Calculated properties

At the HSE06 hybrid DFT level, Nb2RuCo (P4/mmm) shows a computed band gap of 0.00 eV. According to HSE06 hybrid DFT, ordered Mg0.2Cd0.4Hg0.4Te (I-4m2) has a computed band gap of 1.01 eV. At the DD-r2SCANH level, BeCdSSe (Pmn21) (under biaxial strain of +0.8% in the (001) plane) shows a computed band gap of 3.52 eV. According to HSE06 hybrid DFT, InPd3Pt4 (I4/mmm) has a computed band gap of 0.00 eV.